With HSE06 on r2SCAN geometries, we obtain for an O atom (bonded to 2 In, 1 Ga and 1 Zn at 1.98 to 2.18 Å) in amorphous InGaZnO4 (cooled at 270 K/ps) (defect-free, quenched sample 3) (remark: such values missed their lab check; a learned potential made the glass; the sign means little, as η is near 1) an oxygen-17 quadrupolar coupling C_Q of -1.51 MHz.